Simulation summary

## Fe4CoNi (Amm2), +0.75% shear strain between [010] and [100]
DFT (PBE) results
magnetic moment: 2.2 Bohr magnetons per atom